First-principles data

r2SCAN gives an H atom (neighbours Ga at 1.68 Å (which has 2 O), In at 1.94 Å (5 O); nearest O at 2.69 and 2.74 Å) at an O vacancy holding one H (charge 0; as H on metal; the missing O was bonded to 2 In and 1 Ga; nearest metals Ga at 1.7 Å, In at 2.0 Å, In at 2.4 Å, Ga at 3.3 Å and Zn at 3.4 Å) in amorphous InGaZnO4 (cooled at 3 K/ps) (remark: not checked against measurements; a learned potential made the glass; it may ionize in a larger cell; this form is never the stable one in HSE06) a ¹H Fermi contact hyperfine coupling of 48.5 MHz, a ¹H HFCC (smallest-magnitude principal component) of 42.4 MHz, an A_mid(¹H) (hyperfine principal value of intermediate magnitude) of 43.2 MHz and an A_max(¹H) (hyperfine principal value of largest magnitude) of 59.9 MHz.

LAK on r2SCAN geometries predicts that an H atom (neighbours In at 1.78 Å (which has 3 O), In at 2.12 Å (5 O); nearest O at 2.61 and 2.70 Å) at an O vacancy with one H 2.3 Å away (charge 0; as H on metal; the missing O was bonded to 4 In; the metals nearest to the vacant site are In at 1.9 Å, In at 2.3 Å, In at 2.6 Å, In at 2.8 Å and In at 3.5 Å) in amorphous oxide with a metal composition of In:Ga:Zn = 2:1:1 (remark: not checked against measurements; a learned potential made the glass; this form is never the stable one in HSE06) has a ¹H Fermi contact hyperfine coupling of 40.4 MHz, a ¹H HFCC (smallest-magnitude principal component) of 38.7 MHz, an A_mid(¹H) (hyperfine principal value of intermediate magnitude) of 39.0 MHz and an A_max(¹H) (hyperfine principal value of largest magnitude) of 43.4 MHz.

HSE06 on r2SCAN geometries gives an H atom (neighbours Zn at 1.62 Å (which has 3 O), In at 1.84 Å (4 O); nearest O at 2.44 and 2.70 Å) at an O vacancy with one H 2.9 Å away (charge 0; as H on metal; the missing O was bonded to 3 In; the metals nearest to the vacant site are In at 2.1 Å, In at 2.5 Å, In at 2.6 Å, Ga at 2.7 Å and Ga at 3.1 Å) in amorphous In-Ga-Zn oxide (In:Ga:Zn = 2:1:3) (remark: not checked against measurements; a learned potential made the glass; the structure isn't a minimum in HSE06; it may ionize in a larger cell; this form is never the stable one in HSE06) a ¹H Fermi contact hyperfine coupling of 26.8 MHz, a ¹H HFCC (smallest-magnitude principal component) of 24.8 MHz, an A_mid(¹H) (hyperfine principal value of intermediate magnitude) of 25.0 MHz and an A_max(¹H) (hyperfine principal value of largest magnitude) of 30.5 MHz.

HSE06 on r2SCAN geometries gives an H atom (neighbours Ga at 1.58 Å (which has 4 O); nearest O at 2.46 and 2.54 Å) at an O vacancy holding one H (charge 0; as H on metal; the missing O was bonded to 3 Ga; nearest metals Ga at 1.8 Å, Ga at 2.1 Å, Ga at 2.1 Å, In at 3.2 Å and Ga at 3.4 Å) in amorphous In-Ga oxide (In:Ga = 1:5) (remark: not checked against measurements; a learned potential made the glass; it may ionize in a larger cell; this form is never the stable one in HSE06) a ¹H Fermi contact hyperfine coupling of 63.1 MHz, a ¹H HFCC (smallest-magnitude principal component) of 60.3 MHz, an A_mid(¹H) (hyperfine principal value of intermediate magnitude) of 61.6 MHz and an A_max(¹H) (hyperfine principal value of largest magnitude) of 67.4 MHz.

r2SCAN predicts that an H atom (neighbours Ga at 1.64 Å (which has 3 O), In at 2.06 Å (5 O); nearest O at 2.52 and 2.70 Å) at an O vacancy with one H 2.8 Å away (charge 0; as H on metal; the missing O was bonded to 2 In, 1 Ga and 1 Zn; the metals nearest to the vacant site are In at 1.2 Å, Zn at 1.9 Å, Ga at 2.5 Å, In at 3.2 Å and Zn at 3.4 Å) in amorphous oxide with a metal composition of In:Ga:Zn = 1:3:6 (remark: not checked against measurements; a learned potential made the glass; it may ionize in a larger cell; this form is never the stable one in HSE06) has a ¹H Fermi contact hyperfine coupling of 22.5 MHz, a ¹H HFCC (smallest-magnitude principal component) of 21.2 MHz, an A_mid(¹H) (hyperfine principal value of intermediate magnitude) of 21.4 MHz and an A_max(¹H) (hyperfine principal value of largest magnitude) of 24.9 MHz.

HSE06 on r2SCAN geometries gives an H atom (neighbours Ga at 1.67 Å (which has 3 O), Zn at 1.75 Å (3 O); nearest O at 2.79 and 2.94 Å) at an O vacancy holding one H (charge 0; as H on metal; the missing O was bonded to 2 Ga and 1 Zn; nearest metals Ga at 2.0 Å, Zn at 2.0 Å, Ga at 2.1 Å, Ga at 3.4 Å and Zn at 3.9 Å) in amorphous oxide with a metal composition of In:Ga:Zn = 1:3:2 (remark: not checked against measurements; a learned potential made the glass; this form is never the stable one in HSE06) a ¹H Fermi contact hyperfine coupling of 44.1 MHz, a ¹H HFCC (smallest-magnitude principal component) of 37.7 MHz, an A_mid(¹H) (hyperfine principal value of intermediate magnitude) of 39.2 MHz and an A_max(¹H) (hyperfine principal value of largest magnitude) of 55.6 MHz.

HSE06 on r2SCAN geometries predicts that an H atom (neighbours Zn at 1.60 Å (which has 3 O), Zn at 1.89 Å (4 O); nearest O at 2.78 and 2.78 Å) at an O vacancy holding one H (charge 0; as H on metal; the missing O was bonded to 1 Ga and 2 Zn; nearest metals Zn at 1.7 Å, Ga at 1.8 Å, Zn at 2.1 Å, Zn at 3.1 Å and Zn at 3.2 Å) in amorphous oxide with a metal composition of In:Ga:Zn = 1:1:4 (remark: not checked against measurements; a learned potential made the glass; it may ionize in a larger cell; this form is never the stable one in HSE06) has a ¹H Fermi contact hyperfine coupling of 136 MHz, a ¹H HFCC (smallest-magnitude principal component) of 133 MHz, an A_mid(¹H) (hyperfine principal value of intermediate magnitude) of 134 MHz and an A_max(¹H) (hyperfine principal value of largest magnitude) of 143 MHz.